According to hybrid DFT (HSE06), CrFeLaCaO₆ in Pc has a computed bandgap energy of 2.17 eV.